Relaxed structures from a DFT study of Cu on Ga's site at the As core of the Lomer edge dislocation in GaAs (F-43m)

They can include metastable forms and reference structures, such as a clean host or a free molecule. Learned potentials proposed many of the starting structures, and made any amorphous part.

The defect in the dipole's cell (As280CuGa279, charge -1), relaxed in r2SCAN:
560
Lattice="19.9079 -20.1493 -2.0116 19.9108 20.1493 1.9971 0 0 16.0337" pbc="T T T"
Ga 19.94 -17.998 -0.015
As 22.043 -16.563 -0.011
As 18.071 -16.499 -0.009
Ga 24.441 -12.283 -0.011
Ga 20.45 -12.248 -0.009
Ga 16.55 -12.146 -0.009
Ga 12.633 -11.983 -0.009
As 26.517 -10.883 -0.011
As 18.536 -10.754 -0.008
As 22.462 -10.809 -0.01
As 10.616 -10.672 -0.004
As 14.64 -10.677 -0.007
Ga 8.625 -6.674 -0.001
Ga 12.602 -6.675 -0.007
Ga 16.508 -6.565 -0.008
Ga 20.384 -6.475 -0.009
Ga 24.402 -6.459 -0.01
Ga 28.504 -6.359 -0.011
Ga 32.581 -6.366 -0.011
As 10.614 -5.365 -0.004
As 6.718 -5.225 -0.002
As 14.51 -5.226 -0.006
As 18.365 -5.038 -0.008
As 22.331 -5.025 -0.009
As 26.378 -4.967 -0.01
As 34.681 -4.965 -0.012
As 30.545 -4.838 -0.012
Ga 9.396 -1.243 -0.004
Ga 11.83 -1.245 -0.003
Ga 5.545 -0.822 -0.002
Ga 15.679 -0.824 -0.006
Ga 1.524 -0.735 -0.001
Ga 19.697 -0.741 -0.007
Ga 23.739 -0.692 -0.008
Ga 37.263 -0.664 -0.014
Ga 27.857 -0.591 -0.01
Cu 33.338 -0.613 -0.011
As 32.833 -1.961 1.898
Ga 35.929 2.191 1.936
Ga 32.25 2.641 1.895
As 19.535 -19.401 1.99
Ga 18.294 -15.095 1.992
Ga 22.259 -15.142 1.993
As 20.332 -13.668 1.996
As 24.35 -13.738 1.993
As 16.471 -13.522 1.995
Ga 18.541 -9.362 1.996
Ga 22.469 -9.363 1.994
Ga 26.515 -9.389 1.992
Ga 10.615 -9.331 2
Ga 14.633 -9.333 1.996
As 8.604 -8.015 2.003
As 12.626 -8.016 1.998
As 16.585 -7.933 1.997
As 20.48 -7.899 1.995
As 24.476 -7.924 1.993
As 28.52 -7.872 1.99
Ga 10.612 -4.033 2.001
Ga 6.834 -3.863 2.003
Ga 14.391 -3.865 1.998
Ga 18.17 -3.625 1.996
Ga 22.149 -3.592 1.995
Ga 26.262 -3.5 1.99
Ga 34.753 -3.497 2
Ga 30.66 -3.332 2.003
As 8.786 -2.518 1.999
As 12.44 -2.519 2.003
As 5.109 -2.215 2.001
As 16.116 -2.215 1.999
As 20.057 -2.147 1.997
As 24.073 -2.115 1.993
As 36.956 -2.117 1.981
As 28.262 -2.019 1.985
Ga 8.183 1.907 2
Ga 13.043 1.906 2.001
Ga 4.051 2.099 2.001
Ga 17.177 2.096 1.998
Ga 21.194 2.147 1.997
Ga 25.136 2.208 1.992
Ga 28.795 2.689 1.98
As 10.616 3.102 2.001
As 6.242 3.464 1.999
As 14.989 3.461 2.001
As 19.096 3.582 2
As 23.07 3.64 1.998
As 26.771 3.943 1.998
As 34.273 3.916 1.987
As 30.54 4.275 1.992
Ga 8.605 7.719 2.001
Ga 12.632 7.718 2
Ga 16.703 7.864 2
Ga 20.694 7.899 1.999
Ga 24.59 8.011 1.997
Ga 28.509 8.171 1.995
As 10.618 9.241 2
As 14.627 9.262 2
As 18.682 9.334 2
As 22.603 9.398 1.998
As 26.501 9.474 1.998
Ga 24.629 13.588 1.997
Ga 16.737 13.692 1.999
Ga 20.752 13.679 1.998
As 18.805 15.125 1.998
As 22.772 15.112 1.997
Ga 33.191 -0.673 3.949
Ga 19.935 -18.007 3.995
As 22.036 -16.567 3.997
As 18.061 -16.511 3.996
Ga 24.439 -12.284 3.997
Ga 20.448 -12.249 4
Ga 16.548 -12.147 3.998
Ga 12.634 -11.981 4.002
As 26.516 -10.885 3.996
As 18.534 -10.755 4
As 22.46 -10.81 3.998
As 10.616 -10.672 4.005
As 14.64 -10.676 4.001
Ga 8.625 -6.673 4.007
Ga 12.602 -6.674 4.002
Ga 16.508 -6.564 4
Ga 20.382 -6.475 3.999
Ga 24.398 -6.461 3.997
Ga 28.489 -6.375 3.998
Ga 32.578 -6.382 4.004
As 10.614 -5.364 4.006
As 6.718 -5.224 4.006
As 14.51 -5.226 4.002
As 18.364 -5.037 4.001
As 22.329 -5.026 3.999
As 26.373 -4.969 3.993
As 34.685 -4.987 3.996
As 30.531 -4.862 3.991
Ga 9.395 -1.243 4.005
Ga 11.83 -1.244 4.006
Ga 5.541 -0.822 4.005
Ga 15.68 -0.824 4.003
Ga 1.518 -0.739 4.003
Ga 19.701 -0.742 4.001
Ga 23.745 -0.695 3.996
Ga 37.283 -0.697 3.978
Ga 27.848 -0.621 3.981
As 7.744 0.523 4.003
As 13.481 0.522 4.005
As 3.666 0.694 4.004
As 17.557 0.692 4.003
As 21.593 0.746 4
As 25.635 0.822 3.997
As 35.4 0.824 3.969
As 31.784 1.347 3.968
As 29.297 1.353 3.988
Ga 10.616 4.631 4.005
Ga 6.405 4.909 4.004
Ga 14.826 4.907 4.005
Ga 18.881 5.006 4.003
Ga 22.85 5.054 4.002
Ga 26.678 5.31 3.999
Ga 34.368 5.289 3.981
Ga 30.531 5.571 3.99
As 8.583 6.21 4.004
As 12.65 6.209 4.004
As 16.791 6.407 4.004
As 20.811 6.475 4.003
As 24.663 6.637 4.003
As 28.52 6.838 3.999
As 32.538 6.838 3.995
Ga 10.623 10.751 4.005
Ga 14.634 10.757 4.005
Ga 18.674 10.783 4.004
Ga 22.598 10.792 4.002
Ga 26.506 10.819 4.002
As 16.67 12.22 4.002
As 24.554 12.218 4.001
As 12.63 12.272 4.003
As 20.659 12.251 4.002
Ga 22.963 16.527 4.001
Ga 18.976 16.566 3.999
As 21.076 18.003 3.998
As 19.536 -19.403 6.004
Ga 18.287 -15.104 6.004
Ga 22.256 -15.145 6.002
As 20.326 -13.674 6.002
As 24.346 -13.741 6
As 16.474 -13.52 6.005
Ga 18.539 -9.363 6.004
Ga 22.468 -9.364 6.002
Ga 26.51 -9.395 6.002
Ga 10.615 -9.331 6.009
Ga 14.634 -9.333 6.005
As 8.604 -8.015 6.011
As 12.626 -8.016 6.006
As 16.585 -7.932 6.005
As 20.478 -7.9 6.004
As 24.474 -7.925 6.001
As 28.514 -7.881 6
Ga 10.612 -4.032 6.01
Ga 6.835 -3.863 6.011
Ga 14.39 -3.864 6.006
Ga 18.169 -3.625 6.005
Ga 22.146 -3.593 6.003
Ga 26.244 -3.516 6
Ga 34.805 -3.529 5.996
Ga 30.548 -3.377 5.999
As 8.785 -2.517 6.008
As 12.44 -2.518 6.012
As 5.109 -2.215 6.01
As 16.115 -2.215 6.007
As 20.056 -2.147 6.005
As 24.071 -2.115 6.003
As 36.969 -2.116 5.993
As 28.24 -2.02 5.998
As 32.814 -2.025 6.001
Ga 8.181 1.906 6.008
Ga 13.043 1.906 6.009
Ga 4.046 2.096 6.009
Ga 17.179 2.096 6.006
Ga 21.198 2.145 6.005
Ga 25.139 2.204 6.001
Ga 35.909 2.189 5.977
Ga 28.8 2.679 5.993
Ga 32.26 2.667 5.98
As 10.614 3.1 6.008
As 6.238 3.463 6.007
As 14.99 3.46 6.009
As 19.099 3.581 6.007
As 23.074 3.638 6.006
As 26.776 3.936 6.002
As 34.279 3.932 5.996
As 30.533 4.278 5.999
Ga 8.604 7.717 6.009
Ga 12.632 7.716 6.009
Ga 16.704 7.862 6.009
Ga 20.696 7.898 6.007
Ga 24.59 8.011 6.007
Ga 28.51 8.17 6.003
As 10.617 9.238 6.008
As 14.628 9.259 6.008
As 18.683 9.333 6.008
As 22.603 9.398 6.007
As 26.502 9.473 6.006
Ga 24.629 13.588 6.005
Ga 16.747 13.678 6.012
Ga 20.754 13.678 6.006
As 18.807 15.124 6.003
As 22.772 15.113 6.005
Ga 19.935 -18.007 8.013
As 22.037 -16.566 8.007
As 18.061 -16.512 8.011
Ga 24.437 -12.286 8.005
Ga 20.447 -12.25 8.006
Ga 16.547 -12.147 8.012
Ga 12.634 -11.981 8.013
As 26.514 -10.888 8.005
As 18.534 -10.755 8.008
As 22.46 -10.811 8.005
As 10.617 -10.672 8.013
As 14.64 -10.676 8.009
Ga 8.625 -6.674 8.016
Ga 12.602 -6.675 8.011
Ga 16.507 -6.564 8.009
Ga 20.381 -6.475 8.008
Ga 24.394 -6.465 8.006
Ga 28.479 -6.385 8.005
Ga 32.579 -6.388 8.005
As 10.613 -5.365 8.013
As 6.718 -5.224 8.015
As 14.509 -5.225 8.011
As 18.364 -5.037 8.009
As 22.328 -5.026 8.008
As 26.369 -4.972 8.006
As 34.685 -4.982 8.005
As 30.525 -4.867 8.005
Ga 9.394 -1.24 8.012
Ga 11.829 -1.241 8.014
Ga 5.541 -0.823 8.015
Ga 15.68 -0.823 8.011
Ga 1.519 -0.742 8.016
Ga 19.701 -0.742 8.01
Ga 23.744 -0.698 8.008
Ga 37.295 -0.704 8.003
Ga 27.842 -0.624 8.007
Ga 33.214 -0.634 8.003
As 7.743 0.524 8.012
As 13.481 0.524 8.014
As 3.665 0.693 8.014
As 17.558 0.692 8.011
As 21.594 0.746 8.01
As 25.634 0.821 8.009
As 35.412 0.822 8.002
As 31.773 1.35 8.006
As 29.287 1.353 8.006
Ga 10.615 4.63 8.012
Ga 6.403 4.907 8.012
Ga 14.827 4.905 8.013
Ga 18.883 5.004 8.012
Ga 22.853 5.052 8.01
Ga 26.683 5.304 8.007
Ga 34.371 5.295 8.004
Ga 30.531 5.57 8.006
As 8.581 6.208 8.012
As 12.65 6.207 8.012
As 16.793 6.404 8.012
As 20.813 6.473 8.011
As 24.667 6.633 8.009
As 28.521 6.838 8.007
As 32.538 6.838 8.004
Ga 10.618 10.742 8.014
Ga 14.637 10.749 8.014
Ga 18.678 10.777 8.014
Ga 22.598 10.793 8.011
Ga 26.507 10.819 8.01
As 16.673 12.211 8.014
As 24.555 12.219 8.009
As 12.629 12.261 8.014
As 20.659 12.251 8.01
Ga 22.963 16.526 8.009
Ga 18.986 16.556 8.007
As 21.076 18.003 8.007
As 19.535 -19.401 10.018
Ga 18.294 -15.096 10.015
Ga 22.259 -15.142 10.011
As 20.331 -13.668 10.009
As 24.349 -13.739 10.01
As 16.471 -13.522 10.015
Ga 18.54 -9.362 10.012
Ga 22.467 -9.364 10.01
Ga 26.509 -9.396 10.009
Ga 10.615 -9.332 10.018
Ga 14.633 -9.334 10.014
As 8.604 -8.016 10.019
As 12.626 -8.016 10.015
As 16.584 -7.933 10.013
As 20.479 -7.899 10.012
As 24.474 -7.926 10.011
As 28.514 -7.882 10.011
Ga 10.612 -4.032 10.016
Ga 6.834 -3.863 10.021
Ga 14.39 -3.864 10.015
Ga 18.169 -3.625 10.013
Ga 22.146 -3.594 10.013
Ga 26.244 -3.516 10.013
Ga 34.806 -3.53 10.013
Ga 30.548 -3.376 10.011
As 8.785 -2.517 10.014
As 12.44 -2.518 10.018
As 5.109 -2.215 10.019
As 16.115 -2.215 10.015
As 20.056 -2.147 10.014
As 24.071 -2.115 10.014
As 36.969 -2.116 10.013
As 28.24 -2.02 10.016
As 32.814 -2.025 10.006
Ga 8.18 1.906 10.017
Ga 13.043 1.906 10.018
Ga 4.046 2.096 10.02
Ga 17.179 2.096 10.015
Ga 21.198 2.145 10.015
Ga 25.139 2.204 10.017
Ga 35.908 2.189 10.028
Ga 28.8 2.68 10.019
Ga 32.26 2.666 10.032
As 10.614 3.1 10.017
As 6.238 3.463 10.016
As 14.99 3.46 10.018
As 19.099 3.581 10.016
As 23.074 3.638 10.015
As 26.776 3.936 10.013
As 34.279 3.931 10.012
As 30.533 4.278 10.013
Ga 8.602 7.714 10.017
Ga 12.631 7.713 10.017
Ga 16.705 7.859 10.017
Ga 20.698 7.896 10.016
Ga 24.591 8.011 10.012
Ga 28.511 8.169 10.012
As 10.616 9.234 10.017
As 14.629 9.255 10.017
As 18.685 9.329 10.017
As 22.604 9.398 10.014
As 26.503 9.473 10.013
Ga 24.63 13.588 10.014
Ga 16.751 13.676 10.016
Ga 20.755 13.676 10.015
As 18.808 15.124 10.015
As 22.772 15.113 10.014
Ga 19.94 -17.999 12.023
As 22.043 -16.563 12.015
As 18.07 -16.499 12.015
Ga 24.44 -12.283 12.014
Ga 20.449 -12.248 12.015
Ga 16.549 -12.146 12.019
Ga 12.633 -11.984 12.023
As 26.517 -10.884 12.015
As 18.536 -10.754 12.016
As 22.462 -10.809 12.014
As 10.616 -10.672 12.021
As 14.64 -10.678 12.018
Ga 8.625 -6.674 12.024
Ga 12.601 -6.674 12.019
Ga 16.508 -6.565 12.018
Ga 20.382 -6.475 12.016
Ga 24.398 -6.461 12.016
Ga 28.487 -6.376 12.013
Ga 32.579 -6.382 12.007
As 10.614 -5.365 12.02
As 6.718 -5.225 12.024
As 14.51 -5.226 12.019
As 18.364 -5.037 12.017
As 22.329 -5.026 12.017
As 26.373 -4.969 12.02
As 34.685 -4.987 12.015
As 30.529 -4.864 12.017
Ga 9.394 -1.243 12.02
Ga 11.829 -1.244 12.022
Ga 5.541 -0.823 12.024
Ga 15.68 -0.824 12.02
Ga 1.518 -0.739 12.028
Ga 19.7 -0.742 12.019
Ga 23.745 -0.695 12.021
Ga 37.284 -0.697 12.027
Ga 27.848 -0.621 12.033
As 7.744 0.523 12.02
As 13.481 0.522 12.022
As 3.666 0.694 12.024
As 17.557 0.693 12.02
As 21.593 0.747 12.019
As 25.634 0.822 12.021
As 35.399 0.823 12.035
As 31.784 1.346 12.043
As 29.296 1.354 12.023
Ga 10.616 4.63 12.021
Ga 6.404 4.908 12.021
Ga 14.827 4.905 12.022
Ga 18.881 5.005 12.02
Ga 22.851 5.053 12.02
Ga 26.678 5.31 12.016
Ga 34.368 5.289 12.027
Ga 30.531 5.57 12.022
As 8.582 6.208 12.022
As 12.65 6.207 12.022
As 16.792 6.405 12.022
As 20.812 6.474 12.021
As 24.663 6.637 12.016
As 28.521 6.838 12.016
As 32.538 6.838 12.013
Ga 10.618 10.742 12.02
Ga 14.637 10.749 12.019
Ga 18.678 10.777 12.019
Ga 22.599 10.791 12.019
Ga 26.506 10.819 12.017
As 16.673 12.212 12.019
As 24.555 12.218 12.018
As 12.629 12.261 12.019
As 20.66 12.25 12.019
Ga 22.963 16.526 12.019
Ga 18.986 16.556 12.022
As 21.077 18.003 12.019
Ga 33.189 -0.677 12.059
As 19.544 -19.401 14.021
Ga 18.298 -15.092 14.02
Ga 22.261 -15.14 14.019
As 20.335 -13.666 14.019
As 24.351 -13.738 14.018
As 16.474 -13.519 14.022
Ga 18.541 -9.362 14.021
Ga 22.469 -9.363 14.019
Ga 26.515 -9.389 14.02
Ga 10.615 -9.332 14.026
Ga 14.634 -9.334 14.022
As 8.603 -8.015 14.028
As 12.626 -8.016 14.023
As 16.585 -7.933 14.022
As 20.48 -7.899 14.021
As 24.476 -7.924 14.02
As 28.52 -7.872 14.021
Ga 10.612 -4.033 14.025
Ga 6.834 -3.863 14.028
Ga 14.391 -3.865 14.023
Ga 18.17 -3.625 14.022
Ga 22.148 -3.592 14.021
Ga 26.262 -3.5 14.023
Ga 34.749 -3.495 14.008
Ga 30.661 -3.336 14.003
As 8.786 -2.518 14.024
As 12.44 -2.519 14.027
As 5.109 -2.215 14.027
As 16.116 -2.215 14.024
As 20.057 -2.147 14.023
As 24.073 -2.115 14.023
As 36.956 -2.117 14.025
As 28.262 -2.019 14.029
Ga 8.183 1.906 14.025
Ga 13.043 1.906 14.026
Ga 4.05 2.099 14.028
Ga 17.177 2.096 14.024
Ga 21.194 2.147 14.023
Ga 25.136 2.208 14.027
Ga 28.795 2.69 14.031
As 10.615 3.101 14.026
As 6.242 3.463 14.025
As 14.989 3.46 14.027
As 19.096 3.582 14.025
As 23.07 3.64 14.024
As 26.77 3.943 14.017
As 34.272 3.916 14.021
As 30.541 4.275 14.02
Ga 8.604 7.717 14.026
Ga 12.632 7.716 14.025
Ga 16.704 7.862 14.025
Ga 20.695 7.899 14.024
Ga 24.59 8.011 14.022
Ga 28.509 8.171 14.02
As 10.617 9.239 14.027
As 14.628 9.26 14.026
As 18.683 9.333 14.026
As 22.603 9.398 14.023
As 26.501 9.474 14.021
Ga 24.629 13.587 14.023
Ga 16.748 13.678 14.021
Ga 20.754 13.677 14.024
As 18.807 15.124 14.026
As 22.773 15.112 14.023
As 32.83 -1.96 14.112
Ga 35.929 2.191 14.068
Ga 32.25 2.639 14.117
As 7.747 0.523 16.029
As 13.48 0.522 16.031
As 3.673 0.695 16.031
As 17.555 0.693 16.028
As 21.587 0.747 16.027
As 25.626 0.82 16.026
As 35.365 0.811 16.018
As 31.801 1.191 16.023
As 29.306 1.369 16.023
Ga 10.617 4.632 16.03
Ga 6.407 4.909 16.029
Ga 14.826 4.907 16.03
Ga 18.88 5.006 16.029
Ga 22.849 5.054 16.028
Ga 26.679 5.309 16.024
Ga 34.374 5.287 16.021
Ga 30.523 5.57 16.023
As 8.584 6.21 16.03
As 12.65 6.209 16.03
As 16.791 6.407 16.03
As 20.81 6.476 16.029
As 24.663 6.636 16.026
As 28.517 6.842 16.024
As 32.537 6.833 16.021
Ga 10.623 10.751 16.029
Ga 14.634 10.757 16.029
Ga 18.674 10.783 16.029
Ga 22.598 10.792 16.027
Ga 26.506 10.818 16.026
As 16.67 12.22 16.03
As 24.555 12.218 16.027
As 12.63 12.272 16.03
As 20.659 12.251 16.028
Ga 22.962 16.527 16.027
Ga 18.975 16.566 16.03
As 21.076 18.003 16.028
